{"compound": "SnSi3C", "space_group": "R3m", "method": "PET-OMat-S (machine-learned potential)", "frequency of the lowest Γ-point optical mode (negative values denote imaginary frequencies) [1/cm]": 37.37}
{"compound": "Ag2SiTe3", "space_group": "P21/c", "method": "PET-OMAD-S (machine-learned potential)", "frequency of the lowest Γ-point optical mode (negative values denote imaginary frequencies) [1/cm]": 30.33}
{"compound": "Rh2Sc3", "space_group": "P-3m1", "method": "PET-OMat-S (machine-learned potential)", "frequency of the lowest Γ-point optical mode (negative values denote imaginary frequencies) [1/cm]": 125.2}
{"compound": "GaInTe", "space_group": "P3m1", "method": "MACE-MPA-0 (machine-learned potential)", "frequency of the lowest Γ-point optical mode (negative values denote imaginary frequencies) [1/cm]": 67.65}
{"compound": "CuHfInPd", "space_group": "F-43m", "method": "PBEsol", "frequency of the lowest Γ-point optical mode (negative values denote imaginary frequencies) [1/cm]": 114.5}
{"compound": "MgN5Ti4", "space_group": "Immm", "method": "SevenNet-l3i5 (machine-learned potential)", "frequency of the lowest Γ-point optical mode (negative values denote imaginary frequencies) [1/cm]": 146.0}
{"compound": "Mo10W", "space_group": "C2/m", "method": "PBEsol", "frequency of the lowest Γ-point optical mode (negative values denote imaginary frequencies) [1/cm]": 89.45}
{"compound": "N2Zr3", "space_group": "R3m", "method": "PBEsol", "frequency of the lowest Γ-point optical mode (negative values denote imaginary frequencies) [1/cm]": 84.65}
{"compound": "AlCuHfIr", "space_group": "F-43m", "method": "PBEsol", "frequency of the lowest Γ-point optical mode (negative values denote imaginary frequencies) [1/cm]": 99.96}
{"compound": "Cl4MgTl2", "space_group": "C2/m", "method": "PBEsol", "frequency of the lowest Γ-point optical mode (negative values denote imaginary frequencies) [1/cm]": 29.51}
{"compound": "RuSnTiV", "space_group": "F-43m", "method": "MACE-MPA-0 (machine-learned potential)", "frequency of the lowest Γ-point optical mode (negative values denote imaginary frequencies) [1/cm]": 171.5}
{"compound": "ordered PbS0.4Se0.6", "space_group": "Immm", "method": "PBEsol", "frequency of the lowest Γ-point optical mode (negative values denote imaginary frequencies) [1/cm]": 21.41}
{"compound": "WPt2Ni2", "space_group": "C2/m", "method": "SevenNet-0 (machine-learned potential)", "remark": "doubtful: it relaxed to a cell whose proportions differ from the given one's by over 8%", "frequency of the lowest Γ-point optical mode (negative values denote imaginary frequencies) [1/cm]": 98.29}
{"compound": "CTi2V", "space_group": "P6_3/mmc", "method": "PET-OMat-S (machine-learned potential)", "frequency of the lowest Γ-point optical mode (negative values denote imaginary frequencies) [1/cm]": 57.17}
{"compound": "CSi3Sn2", "space_group": "Cm", "method": "PET-OMAD-S (machine-learned potential)", "frequency of the lowest Γ-point optical mode (negative values denote imaginary frequencies) [1/cm]": 84.91}
{"compound": "CuGe2SrZn", "space_group": "P4/nmm", "method": "MACE-MPA-0 (machine-learned potential)", "frequency of the lowest Γ-point optical mode (negative values denote imaginary frequencies) [1/cm]": 28.12}